Rh-In compound RhIn [P4/mmm, #123] | r2SCAN+rVV10 | volumetric mass density: 11.12 g/cm³ | cohesive energy (E$_{coh}$): 4.77 eV/atom | Fermi-level density of states: 0.324 per eV per atom